Computed values

crystal, theory, density of states within about 0.2 eV of the Fermi level [states/eV per atom]
collapsed tetragonal CaFe2As2, LAK, 0.452